{"formula": "TaNbMoP3", "sg": "Cm", "case": "neutral Ta-on-Mo antisite, 36-atom cell, from the pure elements", "xc": "r2SCAN+SOC", "remark": "doubtful: it includes the strain energy of another functional's geometry", "ΔE_f [eV]": -0.79}
{"formula": "rhombohedral Au", "sg": "R-3m, No. 166", "case": "neutral lattice vacancy, 27-atom cell, from the pure elements", "lab value": "Au (Fm-3m): vacancy formation energy 0.96 eV (monovacancy, divacancy and detrapping effects included, positron annihilation)", "xc": "r²SCAN", "remark": "doubtful: it includes the strain energy of another functional's geometry", "ΔE_f [eV]": 0.28}
{"formula": "monoclinic BiLa4As2Te", "sg": "P2/m, No. 10", "case": "neutral vacancy on the Bi sublattice, 32-atom cell, from the pure elements", "xc": "PET-OMAD-S (machine-learned potential)", "ΔE_f [eV]": 1.72}
{"formula": "In2Al2N3P", "sg": "Pm", "case": "neutral P interstitial, 32-atom cell, from the pure elements", "xc": "DFT-LDA", "remark": "doubtful: it includes the strain energy of another functional's geometry", "ΔE_f [eV]": 2.18}
{"formula": "tetragonal Ag3Au12Cr", "sg": "P4/mmm, No. 123", "case": "neutral vacancy on the Ag sublattice (site 2 of 2), 32-atom cell, from the pure elements", "xc": "r²SCAN", "ΔE_f [eV]": 0.64}
{"formula": "In3GaTe3S", "sg": "Cm", "case": "neutral Ga-on-S antisite, 32-atom cell, from the pure elements", "xc": "TM", "remark": "doubtful: it includes the strain energy of another functional's geometry", "ΔE_f [eV]": 1.94}
{"formula": "tetragonal GeSi4C4Sn", "sg": "I-4, No. 82", "case": "neutral vacancy on the Si sublattice, 40-atom cell, from the pure elements", "xc": "DFT-LDA", "remark": "doubtful: it includes the strain energy of another functional's geometry", "ΔE_f [eV]": 3.87}
{"formula": "cubic GaSc3", "sg": "Pm-3m, No. 221", "case": "neutral vacancy on the Ga sublattice, 32-atom cell, Sc-rich", "xc": "SevenNet-0 (machine-learned potential)", "ΔE_f [eV]": 1.10}
{"formula": "tetragonal In2CdSe4", "sg": "I-42m, No. 121", "case": "neutral vacancy on the In sublattice (site 2 of 2), 28-atom cell, from the pure elements", "xc": "r²SCAN", "ΔE_f [eV]": 4.21}
{"formula": "TiTa3V8", "sg": "P3m1", "case": "neutral Ta vacancy (next to 1 Ta, 3 Ti and 12 V), 36-atom cell, from the pure elements", "xc": "GGA-PBEsol", "ΔE_f [eV]": 5.50}
{"formula": "tetragonal Al9NbTi2", "sg": "I4/mmm, No. 139", "case": "neutral vacancy on the Ti sublattice, 48-atom cell, from the pure elements", "xc": "HSE", "remark": "doubtful: it includes the strain energy of another functional's geometry", "ΔE_f [eV]": 2.70}
{"formula": "trigonal ZrAgKF6", "sg": "P312, No. 149", "case": "neutral interstitial He, 27-atom cell, from the pure elements", "xc": "rMS-RPBEl", "remark": "doubtful: it includes the strain energy of another functional's geometry", "ΔE_f [eV]": 0.20}